* hydroxylated m-ZrO₂(-111) with 4.5 × 10¹⁴ bridging OH/cm², reaction O-[C6H11]* + Ru(EtCp)2 → O-Ru(EtCp)* + [C6H11]EtCp* (Ru(EtCp)2 = bis(ethylcyclopentadienyl)ruthenium) at a full inhibitor layer of 3-hexyne (bound by hexyne + H* → C6H11*; 3.0 per nm²), 1.33 nm² supercell, gas pressure 10 Pa: transition-state theory on HSE06-D3(BJ)//r2SCAN+rVV10 (remark: not checked against measurements; from a constrained structure, not a true saddle; the final products' energy is unknown; with estimated vibrations) log10 of the net rate per site in s⁻¹ at 150 °C, ignoring competing reactions -95.7, log10 of the net rate per site in s⁻¹ at 250 °C, ignoring competing reactions -77.8, log10 of the net rate per site in s⁻¹ at 350 °C, ignoring competing reactions -65.6
* MoSi₂ (molybdenum disilicide) (I4/mmm, #139), C11b structure, [100] tension at a constant hydrostatic pressure of 4 GPa, other stress components relaxed, stress and strain relative to the hydrostatic state: r2SCAN effective elastic modulus of the slowest sound wave at tensile strain ε = 10% 118.2 GPa, effective elastic modulus of the slowest sound wave at tensile strain ε = 12.5% 98.0 GPa
* bare W(110), reaction [C2H5O]* + Ru(tmm)(CO)3 → [C2H5O]Ru(tmm)(CO)2* + CO (Ru(tmm)(CO)3 = tricarbonyl(trimethylenemethane)ruthenium) at a full inhibitor layer of ethanol (bound by EtOH → C2H5O* + ½ H2; 6.7 per nm²), less one molecule per cell,, 1.48 nm² cell: optB88-vdW//r2SCAN+rVV10 (remark: not checked against measurements; from a constrained structure, not a true saddle; the reference layer relaxed to a lower form) TS energy relative to separated reactants 4.03 eV, activation barrier relative to the adsorbed state 4.43 eV
* YPdTl (P-62m, #189), r2SCAN-relaxed structure: r2SCAN+SOC areal ballistic conductance for transport normal to the (0001) plane 0.498 ×10¹⁵ S/m², areal ballistic conductance for transport normal to the (10-10) plane 0.241 ×10¹⁵ S/m², areal ballistic conductance for transport normal to the (11-20) plane 0.242 ×10¹⁵ S/m², areal ballistic conductance for transport normal to the (10-11) plane 0.476 ×10¹⁵ S/m²
* MoCl₅ adsorbed on Si(100)-(2×1) with one OH and one H per dimer, all OH on the same side of the row, 0.85 intact molecules per nm²: RPBE-D3//r2SCAN+rVV10 (remark: not checked against measurements; the gap nearly closes, so it's sensitive to the cell and method) adsorption energy, defined as E(adsorbate/surface) − E(surface) − E(free adsorbate) -1.14 eV
* gas-phase dissociation Si(OEt)4 → Si(OEt)3 + OEt: r2SCAN-D4//ωB97X-D3(BJ) (remark: not checked against measurements; a structure keeps a stray imaginary mode) energy required to break the bond at T = 0 K 4.94 eV
* wurtzite AlN with 25% Mg and 25% Sn on the cation sublattice, stress-free, Al₂₄Mg₁₂Sn₁₂N₄₈ SQS supercell, one configuration: HSE06 (remark: this method missed its lab check) calculated energy gap (counting any defect levels) 2.12 eV
* Pb-doped tetragonal (P42/nmc) ZrO₂ with Pb on 6.25% of cation sites and compensating vacancies on 3.12% of O sites, stress-free, Zr₃₀Pb₂O₆₂ SQS supercell, one configuration: r2SCAN+rVV10 (remark: not checked against measurements) mean optical dielectric constant 5.19
* reduced-density amorphous InGaZnO₄ (ρ = 5.53 g cm⁻³), O atom (bonded to 1 Ga and 2 Zn; to 1 Ga and 3 Zn without the defect; 3.49 Å from the defect) at interstitial H (charge -1; as a hydroxyl; nearest metals Ga at 2.2 Å, Zn at 2.4 Å, In at 2.7 Å, Ga at 2.8 Å and Zn at 2.9 Å): r2SCAN (remark: such values missed their lab check; a learned potential made the glass; metals trap two of the electrons, and in HSE06 such forms are almost never as stable as charge +1; includes a lasting rearrangement of the glass; the sign means little, as η is near 1) ¹⁷O quadrupole coupling constant (C_Q) 4.53 MHz, asymmetry parameter η of the electric field gradient tensor 0.90
* amorphous SiCN:H dielectric whose H atomic fraction is 39% (represented by Si₃₆N₂₂C₂₈H₅₄), reaction Si-CH3 + H2O → Si-OH + CH4 of one molecule with one Si-CH3 bond, site selected as typical, Si–C distance 1.87 Å, first shell of 2 N and 2 C for the attacked Si, 3 H and 1 Si for the leaving C, Si–C–neighbor angles 110°, 111°, 113°: PBE0-D3(BJ) on r2SCAN+rVV10 geometries (remark: not checked against measurements; the glass is a bond-switching model) insertion energy of the intact molecule from the gas phase to a site beside the bond in the empty glass -0.64 eV
* amorphous In-Ga-Zn oxide (In:Ga:Zn = 2:2:1), Zn atom (bonded to 4 O; 3.90 Å from the defect) at interstitial H (charge -1; as H on metal; nearest metals Zn at 1.7 Å, Ga at 1.7 Å, Ga at 3.1 Å, Ga at 3.4 Å and Zn at 3.5 Å): r2SCAN (remark: not checked against measurements; a learned potential made the glass; usually not the lowest form at this charge; without the cell's charged background, about 0.2 eV higher per unit of positive charge; with the core hole its sign may differ) Zn 1s binding energy shift in the initial-state approximation, relative to the Zn mean in the pristine film 0.21 eV, initial-state Zn 1s core-level shift (CLS) from the same atom's binding energy in the pristine structure -0.27 eV
* InAl₇N₈ (Cm, #8), Wᵢ, ordered alloy, chemical potentials referenced to the elemental phases: HSE06 (remark: a lower state may be missing; a hybrid suits this metal reservoir poorly; not checked against measurements) formation energy (charge +1, Fermi level at VBM) 6.56 eV, formation energy (charge 0, Fermi level at VBM) 10.75 eV
* Ir(111) with one fcc-bound O atom per four top-layer Ir atoms (2×2 periodicity), N atom (bonded to 2 H, and to 2 Ir of the surface) of intact adsorbed NH2, 0.98 nm⁻² coverage: r2SCAN ΔSCF on r2SCAN+rVV10 geometries (remark: not checked against measurements) XPS chemical shift of N 1s vs. N bonded to 3 H in NH₃(g) (adsorbate-free surface work function added) -1.42 eV, initial-state N 1s binding energy shift (vs. N bound to 3 H in gaseous NH₃, work function of the adsorbate-free surface added) 3.40 eV, relaxation contribution to the N 1s chemical shift relative to N bonded to 3 H in the free NH₃ molecule, after addition of the adsorbate-free substrate's work function -4.82 eV
* LaPt (Cmcm, #63), a < c < b: r2SCAN + Boltzmann transport with electron-phonon scattering (remark: this method missed its lab check) phonon-limited electrical resistivity along a at 295 K 19.5 micro-ohm cm, electron-phonon resistivity at 295 K along [010] 25.4 micro-ohm cm, c-axis phonon-limited resistivity at 295 K 14.0 micro-ohm cm, phonon-limited resistivity 3/Tr(σ) at 295 K 18.5 micro-ohm cm, electron mean free path λ at 295 K, from the ρλ product and the phonon-limited resistivity 5.97 nm
* polar orthorhombic Hf₀.₅Zr₀.₅O₂(111) thin film (space group Pca2_1) with copper (111) top and bottom electrodes shorted together, 6 cation planes thick, ordered alloy, fcc Cu strained to fit the film, abrupt single-domain model, polarization counted from cubic fluorite, at the interface that the polarization points away from: r2SCAN+rVV10 (remark: not checked against measurements; the electrode is strained by up to 5.7%) interfacial separation (outermost film cations to first electrode plane) 2.95 angstrom, buckling of the first electrode layer 0.45 angstrom, electrode Bader charge (half nearest the interface) 1.18 e/nm², Bader atomic charge averaged over the film's outermost O atoms -1.29 e, maximum protrusion of film oxygen beyond the film's outermost cations 1.23 angstrom
* CdF₂ (111) surface, reaction Cd* + 2 F* + HCl(g) → Cd vacancy + CdFCl(g) + HF(g) at a top Cd atom (originally bonded to 7 F), 1.50 nm² slab cell: HSE06-D3(BJ)//r2SCAN+rVV10 (remark: r2SCAN+rVV10 missed its lab check on which materials etch) overall ΔE per removed atom 3.29 eV
* aqueous half-reaction [SnCl(OH)3(H2O)2] + 2 H⁺ + 2 e⁻ ⇌ [SnCl(OH)(H2O)2] + 2 H2O: ωB97M-V/C-PCM//B3LYP-D4 with no outer waters (remark: the same calculation in ωB97M-V/SMD missed its lab check) E°_red (vs. SHE) 0.33 V
* Si-Ge bond oxidation in an aqueous medium with ClO⁻ as the oxidant (SiGe represented by a SiH₂(GeH₃)-GeH₃ cluster), microsolvated by 3 additional waters, etchant at 1 mol L⁻¹, alternative to the lowest-energy path found, oxidation in a single step: PBE0-D3(BJ)/SMD//B3LYP-D4 (remark: this method missed its lab check; ωB97M-V's barriers for Ge and SiGe are far above those from measured etch rates) Gibbs energy of activation at 25 °C taken as the largest increase from the reactants or any preceding minimum 59.3 kJ/mol
* clean Ru(0001), reaction [C2H3O2]* + Ti(NMe2)4 → NMe2* + [C2H3O2]Ti(NMe2)3* (Ti(NMe2)4 = tetrakis(dimethylamido)titanium) at a full inhibitor layer of acetic acid (bound by AcOH → C2H3O2* + ½ H2; 7.6 per nm²), in-plane cell area 1.57 nm²: optB88-vdW//r2SCAN+rVV10 (remark: not checked against measurements; a surface atom is drawn up, over an unknown barrier; from a constrained structure, not a true saddle; its electronic state is in doubt) TS energy relative to separated reactants 5.16 eV, activation barrier relative to the adsorbed state 5.91 eV
* amorphous indium gallium zinc oxide with an atomic ratio of In:Ga:Zn = 10:1:1, O atom (bonded to 3 In; to 4 In without the defect; 2.74 Å from the defect) at an O vacancy (charge +2; the missing O was bonded to 3 In and 1 Zn; nearest metals In at 2.5 Å, In at 2.5 Å, In at 2.6 Å, Zn at 2.7 Å and In at 3.3 Å): r2SCAN (remark: such values missed their lab check; a learned potential made the glass) ¹⁷O quadrupole coupling constant (C_Q) 2.73 MHz, asymmetry parameter η of the electric field gradient tensor 0.18
* Rh(acac) adsorbed on Si-terminated MnP-type RhSi(011) (axes b < a < c), acac: acetylacetonate: optB88-vdW//rev-vdW-DF2 (remark: the same calculation in rev-vdW-DF2 missed its lab check) formation energy relative to Rh(s), CH₄(g), H₂O(g) and H₂(g) 3.32 eV
* cubic boron phosphide, Si_{B}, net charge +1 per defect, number density 1 x 10^20/cm^3, scattering by free charge carriers excluded: HSE06 (partly with r2SCAN force constants) + T-matrix and Boltzmann transport (remark: the same calculation in r2SCAN missed its lab check on dopants that give free carriers) average phonon-defect scattering rate at 1.5 THz 0.021 ns⁻¹, average phonon-defect scattering rate at 2 THz 0.068 ns⁻¹, average phonon-defect scattering rate at 3 THz 0.39 ns⁻¹, average phonon-defect scattering rate at 4 THz 1.6 ns⁻¹, average phonon-defect scattering rate at 6 THz 39 ns⁻¹, average phonon-defect scattering rate at 8 THz 100 ns⁻¹
* methyl-terminated amorphous SiO₂ with residual OH (2.8 Si-CH₃ and 1.4 OH per nm²), a model of SiOCH, reaction OH* + aniline → NHPh* + H2O, 1.45 nm² supercell, gas pressure 10 Pa: transition-state theory on r2SCAN+rVV10 (remark: not checked against measurements; one patch of a glass that a learned potential made; the slab may have a lower form; with estimated vibrations) Arrhenius-form activation energy for release of the gaseous product from the surface at 250 °C 0.41 eV, log10 of the pre-exponential of the product desorption step in s⁻¹ at 250 °C 16.6, log10 of the desorption rate constant of the gaseous product in s⁻¹ at 250 °C 12.6
* the gas-phase dissociative electron attachment e⁻ + VO(OH)2 → VO(OH) + OH⁻: CCSD(T)//ωB97X-D3(BJ) (remark: not checked against measurements; some of this molecule's thresholds have a large triples correction) thermochemical reaction threshold ΔE(0 K) 3.21 eV